Crystal  Symmetry  System  Method  Remark  Computed E_g (direct) [eV]  experiment
thallium chloroplatinate  Fm-3m  (111) surface plane, film 22.4 angstroms in thickness  HSE12s  -  3.172  -
B2 C8 Hg1 N8  P-3m1  two-dimensional (2D) nanosheet, 1L  HSE12+SOC  -  6.910  -
O5 Sc2 Zn2  P-3m1  (10-10) surface plane, film 11.0 angstroms in thickness  HSE06  -  3.583  -
Ac1 Na1 Po2  R-3m  (11-20) surface plane, film 7.2 angstroms in thickness  r²SCAN  -  1.146  -
tricalcium dinitride  C2/m  (100) surface plane, film 19.4 angstroms in thickness  HSE12s  -  1.327  bulk Ca3N2 (α, anti-bixbyite, Ia-3): band gap 1.55 eV
sodium hydrogen fluoride  Pnnm  (001) surface plane, film 8.6 angstroms in thickness  HSE06  -  8.568  -
CdHg4Te5  Imm2  (100) surface, 4.6 Å film  HSE06  -  2.074  bulk Hg0.8Cd0.2Te (alloy, F-43m): band gap 0.16 eV (298 K, optical absorption)
Ba3MoO6  C2/m  (010) surface, 9.1 Å film  HISS  doubtful: the cells may differ in a second way, such as a distortion that only some of them made, so their differences needn't come from the stated change  3.634  -
As1 Cs2 Tl1  Amm2  (010) surface plane, film 11.2 angstroms in thickness  PBEsol  -  0.230  -
Ga1 N1 Sr1  P4/nmm  (100) surface plane, film 5.7 angstroms in thickness  HSEsol  -  1.343  -
O1 Sr2 Te1  Cmcm  -  HISS  -  2.640  -
In1 O3 Sb1  R-3  -  PBEsol+D3  -  2.999  -